Compound, Method, Breakdown voltage [V], Peak field at breakdown [MV/cm], Holes' ionisation threshold [eV]
"3C-C (thickness 10 µm, doping 2e15 cm⁻³)", VASP (mBJ), 2320, 2.64, 7.11